Relaxed structures from a DFT study of Ge on Al's site at the Sb core of the 30° Shockley partial in AlSb (F-43m)

They can include metastable forms and reference structures, such as a clean host or a free molecule. Learned potentials proposed many of the starting structures, and made any amorphous part.

The defect in the dipole's cell (Al287GeSb288, charge +1), relaxed in r2SCAN:
576
Lattice="23.3494 -21.4254 1.0394 22.1577 21.4254 -0.9375 0 0 17.4789" pbc="T T T"
Sb 13.612 10.25 -0.399
Al 16.155 11.132 -0.262
Al 31.291 11.121 -0.329
Sb 18.732 6.686 -0.211
Sb 26.309 6.667 -0.178
Al 28.824 7.547 -0.238
Al 21.263 7.565 -0.176
Sb 21.231 10.239 -0.19
Sb 28.786 10.222 -0.241
Al 23.756 11.122 -0.185
Sb 16.184 13.813 -0.234
Al 18.722 14.699 -0.156
Al 26.272 14.685 -0.176
Sb 23.872 3.105 -0.091
Al 18.808 4.016 -0.139
Al 26.386 3.993 -0.118
Sb 23.755 13.799 -0.147
Sb 18.792 17.375 -0.063
Sb 26.307 17.362 -0.104
Al 24.004 0.434 0.04
Al 16.586 0.466 0.044
Al 21.328 18.285 -0.036
Sb 14.122 -0.474 0.133
Al 14.162 -3.148 0.281
Al 29.271 -3.119 0.254
Sb 31.912 -7.56 0.422
Sb 34.465 -3.909 0.416
Al 11.669 -6.898 0.481
Al 34.444 -6.613 0.524
Sb 11.72 -4.242 0.52
Sb 9.126 -7.643 0.651
Al 6.645 -3.132 0.801
Al 37.026 -3.065 0.911
Sb 6.688 -0.449 0.94
Al 4.233 0.494 1.047
Sb 44.898 -0.46 1.167
Al 42.397 0.449 1.233
Sb 4.609 3.146 1.319
Sb 37.194 -0.405 1.367
Al 7.179 4.006 1.392
Sb 7.239 6.686 1.492
Al 37.578 4.079 1.617
Sb 37.619 6.742 1.658
Al 9.789 7.55 1.702
Sb 12.445 3.079 1.831
Sb 35.071 3.258 1.81
Al 32.586 7.613 1.805
Sb 32.566 10.277 1.833
Al 12.344 11.174 1.761
Sb 14.913 6.686 1.869
Sb 30.093 6.677 1.939
Sb 17.431 10.248 1.936
Sb 10.438 -0.669 1.994
Al 14.976 4.011 1.955
Al 30.159 3.999 2.004
Sb 22.526 6.671 2.017
Al 17.451 7.572 1.96
Al 25.047 7.553 2.008
Sb 25.011 10.227 1.996
Al 19.965 11.131 1.993
Al 27.528 11.107 1.953
Sb 19.979 13.808 2.031
Sb 27.516 13.78 1.99
Al 22.506 14.699 2.05
Sb 32.741 -0.454 2.12
Sb 20.077 3.115 2.069
Sb 27.653 3.106 2.07
Al 22.602 3.998 2.082
Sb 22.566 17.375 2.139
Al 25.088 18.285 2.117
Sb 25.303 -0.459 2.219
Al 20.241 0.449 2.243
Al 27.815 0.433 2.181
Sb 17.73 -0.447 2.291
Al 12.826 0.456 2.253
Sb 20.4 -18.296 2.396
Al 22.917 -17.388 2.359
Sb 22.99 -14.713 2.442
Al 22.992 -6.688 2.449
Sb 22.928 -4.015 2.376
Al 17.871 -3.118 2.397
Al 25.452 -3.129 2.381
Al 17.971 -13.806 2.506
Al 25.517 -13.821 2.452
Sb 17.976 -11.134 2.535
Sb 25.545 -11.145 2.482
Al 28.078 -10.26 2.53
Al 20.493 -10.248 2.484
Sb 20.47 -7.575 2.467
Sb 28.072 -7.583 2.5
Al 15.422 -6.707 2.547
Sb 15.361 -4.031 2.496
Sb 30.565 -4.012 2.481
Al 33.092 -3.077 2.533
Al 30.605 -6.688 2.582
Al 10.379 -3.275 2.64
Al 35.055 0.718 2.619
Sb 33.166 -11.18 2.69
Al 12.929 -10.283 2.67
Sb 12.914 -7.607 2.706
Sb 35.717 -7.555 2.741
Al 7.864 -6.766 2.851
Sb 7.879 -4.101 2.919
Al 38.266 -6.7 2.98
Al 8.157 0.466 3.006
Sb 38.326 -4.021 3.07
Al 40.887 -3.142 3.17
Sb 3.077 -0.459 3.24
Al 0.582 0.461 3.302
Sb 41.151 -0.472 3.399
Al 38.653 0.401 3.503
Sb 8.506 3.086 3.564
Sb 38.801 3.103 3.752
Al 11.082 3.919 3.948
Sb 11.076 6.62 3.917
Al 36.363 7.616 3.859
Al 33.868 4.177 4.005
Sb 33.827 6.817 3.997
Al 13.612 7.558 4.03
Sb 13.613 10.251 3.972
Al 31.305 11.131 4.038
Al 28.832 7.562 4.128
Sb 28.795 10.235 4.127
Al 16.153 11.139 4.11
Sb 16.175 13.822 4.14
Sb 16.259 3.118 4.18
Sb 31.426 3.105 4.176
Al 18.796 4.005 4.236
Al 26.388 3.995 4.249
Sb 18.725 6.678 4.161
Sb 26.318 6.669 4.189
Al 21.257 7.561 4.196
Sb 21.23 10.237 4.179
Al 23.755 11.124 4.185
Sb 23.764 13.802 4.222
Al 18.715 14.701 4.219
Al 26.283 14.695 4.192
Al 31.52 0.408 4.33
Sb 23.875 3.107 4.275
Sb 18.775 17.377 4.318
Sb 26.339 17.375 4.273
Al 21.31 18.283 4.338
Sb 21.536 -0.453 4.415
Sb 29.02 -0.462 4.411
Al 24.042 0.437 4.395
Al 16.411 0.456 4.444
Sb 24.164 -18.288 4.537
Al 21.656 -3.124 4.549
Al 19.144 -17.398 4.598
Al 26.699 -17.382 4.552
Sb 26.779 -14.707 4.64
Al 21.729 -13.821 4.635
Sb 24.257 -7.58 4.643
Sb 19.14 -4.017 4.58
Sb 26.729 -4.024 4.589
Al 29.256 -3.124 4.631
Sb 13.877 -0.465 4.562
Sb 19.212 -14.718 4.674
Al 29.319 -13.825 4.707
Sb 21.748 -11.144 4.667
Sb 29.36 -11.143 4.727
Al 16.717 -10.254 4.729
Al 24.273 -10.255 4.663
Sb 16.693 -7.582 4.719
Al 19.207 -6.689 4.651
Al 26.787 -6.697 4.671
Al 14.099 -3.132 4.678
Sb 14.208 -11.149 4.825
Al 31.9 -10.251 4.849
Sb 31.917 -7.557 4.79
Sb 34.484 -3.907 4.781
Al 11.619 -6.697 4.882
Al 34.452 -6.612 4.89
Sb 11.594 -3.998 4.9
Sb 9.127 -7.623 5.016
Al 6.7 -3.151 5.15
Sb 6.974 -0.471 5.243
Al 35.115 0.717 5.234
Al 37.068 -3.099 5.259
Al 4.442 0.461 5.377
Sb 44.819 -0.46 5.562
Al 42.319 0.451 5.639
Sb 37.43 -0.473 5.715
Sb 4.638 3.131 5.679
Al 7.193 4.008 5.744
Sb 7.249 6.688 5.851
Al 37.604 4.085 5.955
Sb 37.625 6.75 6.024
Sb 35.116 3.235 6.133
Al 9.795 7.553 6.064
Al 12.345 11.178 6.13
Sb 12.402 3.054 6.22
Sb 14.9 6.669 6.243
Al 32.578 7.624 6.208
Sb 32.564 10.284 6.215
Al 14.95 3.988 6.332
Al 30.148 4.003 6.342
Sb 30.087 6.68 6.308
Al 17.441 7.562 6.33
Sb 17.428 10.24 6.303
Al 27.527 11.105 6.323
Sb 20.084 3.116 6.436
Sb 27.644 3.105 6.44
Sb 22.529 6.671 6.385
Al 25.05 7.552 6.373
Sb 25.01 10.226 6.365
Al 19.962 11.125 6.361
Sb 19.981 13.802 6.397
Sb 27.512 13.776 6.363
Al 22.507 14.697 6.414
Sb 32.961 -0.393 6.472
Al 22.607 3.999 6.45
Sb 22.567 17.374 6.501
Al 25.086 18.289 6.473
Sb 17.761 -0.453 6.591
Sb 25.27 -0.464 6.61
Al 20.263 0.449 6.575
Al 27.771 0.432 6.582
Al 22.906 -17.387 6.732
Sb 22.918 -4.016 6.75
Sb 20.384 -18.295 6.77
Sb 22.985 -14.711 6.812
Al 25.511 -13.813 6.823
Sb 20.465 -7.573 6.841
Al 22.987 -6.689 6.822
Sb 15.377 -4.036 6.843
Sb 30.59 -3.989 6.844
Al 17.879 -3.123 6.758
Al 25.442 -3.133 6.754
Al 12.665 0.438 6.804
Al 17.976 -13.801 6.873
Sb 17.975 -11.129 6.907
Sb 25.547 -11.137 6.851
Al 28.081 -10.252 6.901
Al 20.492 -10.246 6.856
Sb 28.082 -7.572 6.869
Al 15.425 -6.71 6.906
Al 30.618 -6.672 6.949
Al 33.123 -3.042 6.889
Al 12.931 -10.291 7.012
Sb 12.921 -7.625 7.009
Sb 33.169 -11.177 7.057
Sb 35.713 -7.552 7.114
Al 7.861 -6.77 7.222
Al 10.368 -3.273 7.208
Sb 7.863 -4.109 7.316
Al 38.26 -6.694 7.362
Sb 38.309 -4.013 7.468
Sb 3.124 -0.452 7.529
Al 40.869 -3.132 7.554
Al 0.623 0.462 7.616
Al 8 0.495 7.557
Sb 10.368 -0.655 7.808
Sb 41.056 -0.455 7.822
Al 38.55 0.476 7.963
Sb 8.463 3.12 7.954
Sb 38.785 3.151 8.134
Al 36.36 7.617 8.229
Al 11.055 3.936 8.324
Al 33.867 4.053 8.348
Sb 11.067 6.632 8.29
Sb 13.613 10.254 8.34
Sb 33.852 6.726 8.353
Al 13.607 7.562 8.4
Al 31.29 11.132 8.409
Sb 16.28 3.119 8.544
Sb 31.391 3.132 8.534
Sb 18.732 6.687 8.528
Al 28.824 7.548 8.502
Sb 21.23 10.238 8.549
Sb 28.788 10.222 8.497
Al 16.156 11.134 8.478
Sb 16.185 13.815 8.506
Al 31.607 0.469 8.616
Sb 23.871 3.104 8.648
Al 18.806 4.016 8.601
Al 26.386 3.993 8.622
Sb 26.309 6.666 8.561
Al 21.262 7.565 8.564
Al 23.754 11.122 8.554
Sb 23.753 13.798 8.593
Al 18.724 14.7 8.584
Al 26.268 14.688 8.558
Sb 26.296 17.364 8.644
Sb 29.098 -0.453 8.745
Sb 18.795 17.376 8.678
Al 21.332 18.285 8.706
Sb 21.489 -0.452 8.796
Al 24.003 0.433 8.778
Al 16.578 0.464 8.783
Sb 24.173 -18.288 8.897
Al 26.708 -17.384 8.907
Al 21.644 -3.123 8.923
Sb 14.122 -0.483 8.869
Al 19.144 -17.392 8.976
Sb 19.211 -14.713 9.046
Sb 26.783 -14.709 9
Al 21.729 -13.819 9.006
Sb 21.753 -11.142 9.035
Al 24.277 -10.252 9.034
Sb 24.264 -7.577 9.011
Al 19.195 -6.687 9.025
Al 26.794 -6.692 9.038
Sb 19.127 -4.013 8.958
Sb 26.74 -4.016 8.954
Al 14.141 -3.161 9.041
Al 29.27 -3.119 8.992
Al 29.325 -13.831 9.07
Sb 29.36 -11.148 9.095
Al 16.706 -10.254 9.101
Sb 16.678 -7.58 9.093
Sb 14.188 -11.133 9.199
Al 31.899 -10.254 9.217
Sb 31.912 -7.56 9.161
Al 11.677 -6.865 9.242
Sb 34.466 -3.909 9.155
Al 34.445 -6.612 9.263
Sb 11.712 -4.232 9.268
Sb 9.133 -7.636 9.379
Al 6.634 -3.143 9.506
Al 37.027 -3.064 9.649
Sb 6.693 -0.452 9.668
Al 4.243 0.493 9.783
Sb 44.899 -0.46 9.905
Al 42.398 0.449 9.972
Sb 37.194 -0.405 10.106
Sb 4.606 3.147 10.059
Al 7.171 4.021 10.129
Sb 7.237 6.697 10.234
Al 37.578 4.078 10.355
Sb 37.619 6.741 10.394
Al 9.789 7.553 10.441
Sb 35.072 3.257 10.549
Al 32.586 7.611 10.543
Al 12.345 11.175 10.501
Sb 12.444 3.084 10.563
Sb 14.914 6.688 10.608
Sb 32.567 10.274 10.568
Sb 10.435 -0.646 10.733
Al 14.974 4.014 10.69
Al 30.159 3.998 10.744
Sb 30.093 6.676 10.678
Al 17.452 7.573 10.7
Al 25.048 7.554 10.746
Sb 17.432 10.249 10.676
Sb 25.011 10.228 10.735
Al 19.965 11.132 10.732
Al 27.528 11.108 10.689
Sb 27.517 13.782 10.724
Sb 20.078 3.116 10.808
Sb 27.653 3.105 10.809
Al 22.602 3.999 10.821
Sb 22.526 6.671 10.757
Sb 19.98 13.808 10.772
Al 22.506 14.699 10.789
Sb 32.741 -0.454 10.859
Al 27.814 0.432 10.92
Sb 22.567 17.376 10.886
Al 25.089 18.285 10.86
Sb 25.303 -0.46 10.958
Sb 17.735 -0.448 11.026
Al 20.244 0.449 10.981
Al 12.825 0.462 10.979
Sb 20.4 -18.296 11.135
Al 22.918 -17.388 11.098
Sb 22.929 -4.015 11.113
Al 17.877 -3.12 11.146
Al 25.452 -3.13 11.119
Sb 22.99 -14.713 11.18
Al 17.971 -13.806 11.245
Al 25.517 -13.821 11.191
Sb 25.546 -11.145 11.221
Al 20.494 -10.249 11.223
Sb 20.471 -7.575 11.203
Sb 28.072 -7.583 11.239
Al 22.992 -6.688 11.187
Sb 15.368 -4.033 11.242
Sb 30.564 -4.012 11.219
Sb 17.977 -11.135 11.271
Al 28.079 -10.261 11.27
Al 15.424 -6.708 11.292
Al 30.605 -6.688 11.321
Al 33.092 -3.078 11.272
Sb 33.166 -11.178 11.43
Al 12.931 -10.29 11.418
Al 10.371 -3.252 11.359
Al 35.055 0.717 11.358
Sb 12.92 -7.618 11.451
Sb 35.717 -7.554 11.481
Al 7.866 -6.765 11.572
Sb 7.878 -4.098 11.637
Al 38.266 -6.699 11.72
Al 8.158 0.477 11.728
Sb 38.326 -4.021 11.81
Al 40.888 -3.142 11.91
Sb 3.077 -0.458 11.976
Al 0.582 0.461 12.04
Sb 41.151 -0.472 12.138
Al 38.653 0.4 12.242
Sb 8.499 3.093 12.298
Sb 38.802 3.102 12.49
Al 36.366 7.605 12.599
Al 11.076 3.916 12.679
Al 33.868 4.175 12.745
Sb 11.076 6.618 12.657
Sb 33.828 6.815 12.735
Sb 13.613 10.251 12.712
Al 13.611 7.557 12.769
Al 16.153 11.139 12.849
Al 31.306 11.117 12.774
Sb 16.259 3.118 12.917
Sb 31.425 3.104 12.915
Sb 18.726 6.679 12.9
Sb 26.318 6.669 12.928
Al 21.258 7.562 12.935
Al 28.831 7.56 12.867
Sb 21.232 10.238 12.919
Sb 28.793 10.234 12.864
Al 23.757 11.125 12.924
Sb 16.174 13.822 12.88
Al 26.286 14.694 12.925
Sb 23.876 3.108 13.014
Al 18.797 4.005 12.974
Al 26.388 3.995 12.988
Sb 23.767 13.803 12.962
Al 18.714 14.701 12.959
Sb 26.35 17.375 13.02
Al 24.044 0.438 13.135
Al 31.52 0.407 13.069
Sb 18.773 17.377 13.059
Al 21.307 18.283 13.08
Sb 21.538 -0.453 13.155
Sb 29.019 -0.463 13.151
Al 16.427 0.459 13.179
Sb 24.164 -18.288 13.278
Al 19.144 -17.399 13.337
Al 26.698 -17.381 13.291
Sb 19.153 -4.019 13.322
Sb 26.73 -4.024 13.328
Al 21.665 -3.124 13.29
Sb 13.892 -0.463 13.282
Sb 19.212 -14.719 13.413
Sb 26.779 -14.707 13.38
Al 21.729 -13.822 13.373
Sb 21.749 -11.144 13.405
Al 24.274 -10.255 13.403
Sb 24.258 -7.58 13.381
Al 19.214 -6.692 13.392
Al 26.788 -6.698 13.41
Al 14.122 -3.121 13.429
Al 29.256 -3.124 13.37
Al 29.319 -13.825 13.451
Sb 29.359 -11.143 13.47
Al 16.722 -10.26 13.469
Sb 16.701 -7.588 13.457
Sb 31.917 -7.557 13.53
Sb 34.484 -3.907 13.52
Sb 14.215 -11.163 13.565
Al 31.9 -10.251 13.589
Al 11.616 -6.735 13.633
Al 34.451 -6.612 13.63
Sb 11.594 -4.014 13.632
Sb 9.122 -7.634 13.74
Al 6.709 -3.138 13.851
Al 37.067 -3.098 13.999
Sb 6.966 -0.465 13.962
Al 35.115 0.717 13.973
Al 4.43 0.463 14.114
Sb 44.818 -0.46 14.301
Al 42.319 0.451 14.379
Sb 4.639 3.131 14.419
Sb 37.431 -0.472 14.455
Al 7.196 4 14.485
Sb 7.25 6.681 14.595
Al 37.605 4.081 14.695
Sb 37.627 6.744 14.765
Al 9.795 7.55 14.804
Sb 35.116 3.234 14.873
Al 32.578 7.619 14.947
Al 12.344 11.176 14.87
Sb 12.395 3.042 14.959
Sb 14.897 6.662 14.982
Sb 30.086 6.679 15.047
Sb 17.426 10.237 15.042
Sb 32.564 10.28 14.954
Al 14.949 3.98 15.071
Al 30.148 4.002 15.081
Sb 22.532 6.674 15.124
Al 17.44 7.558 15.069
Al 25.053 7.556 15.113
Sb 25.015 10.232 15.104
Al 19.962 11.124 15.1
Al 27.535 11.109 15.062
Sb 19.981 13.801 15.136
Sb 27.518 13.789 15.102
Sb 32.96 -0.393 15.212
Sb 20.086 3.118 15.175
Sb 27.644 3.105 15.179
Al 22.609 4.001 15.189
Al 22.508 14.697 15.154
Sb 22.568 17.374 15.24
Al 25.087 18.291 15.212
Sb 17.767 -0.452 15.331
Al 27.772 0.432 15.322
Al 20.269 0.45 15.315
Sb 25.271 -0.464 15.35
Sb 20.383 -18.295 15.51
Al 22.905 -17.387 15.472
Sb 22.924 -4.017 15.491
Al 17.896 -3.122 15.496
Al 25.447 -3.132 15.494
Al 12.701 0.426 15.521
Sb 22.984 -14.711 15.552
Al 17.978 -13.804 15.613
Al 25.51 -13.813 15.563
Sb 17.979 -11.133 15.648
Sb 25.546 -11.137 15.591
Al 28.081 -10.251 15.642
Al 20.495 -10.248 15.596
Sb 20.469 -7.575 15.581
Sb 28.082 -7.572 15.609
Al 15.437 -6.719 15.644
Al 22.991 -6.69 15.562
Sb 15.394 -4.043 15.58
Sb 30.59 -3.989 15.584
Al 33.122 -3.043 15.629
Sb 12.936 -7.645 15.746
Al 30.618 -6.672 15.689
Sb 33.168 -11.18 15.797
Al 12.936 -10.311 15.751
Sb 35.712 -7.553 15.853
Ge 10.372 -3.278 15.947
Al 7.884 -6.799 15.956
Sb 7.854 -4.112 16.047
Al 38.259 -6.695 16.102
Sb 38.306 -4.014 16.208
Al 40.866 -3.132 16.293
Sb 3.121 -0.451 16.27
Al 7.964 0.472 16.284
Al 0.619 0.463 16.356
Sb 10.365 -0.657 16.541
Sb 41.056 -0.455 16.561
Al 38.549 0.475 16.704
Sb 8.476 3.094 16.692
Sb 38.785 3.15 16.876
Sb 11.066 6.626 17.029
Al 36.362 7.612 16.969
Al 11.064 3.929 17.071
Al 33.867 4.053 17.088
Sb 33.853 6.726 17.094
Al 13.606 7.558 17.139
Sb 16.28 3.119 17.285
Sb 31.391 3.132 17.274
Al 31.607 0.469 17.355
Sb 21.49 -0.452 17.537
Sb 29.099 -0.452 17.485
Sb 24.173 -18.288 17.637
Al 26.708 -17.384 17.647
Al 19.144 -17.393 17.716
Sb 26.783 -14.709 17.74
Al 21.729 -13.82 17.747
Sb 19.134 -4.014 17.698
Sb 26.741 -4.016 17.695
Al 21.65 -3.122 17.663
Sb 19.211 -14.714 17.787
Al 29.325 -13.834 17.812
Sb 21.753 -11.143 17.776
Sb 29.36 -11.15 17.835
Al 16.709 -10.259 17.84
Al 24.277 -10.252 17.775
Sb 16.684 -7.584 17.834
Sb 24.265 -7.577 17.752
Al 19.2 -6.688 17.764
Al 26.794 -6.691 17.778
Sb 14.192 -11.14 17.94
Al 31.899 -10.255 17.957
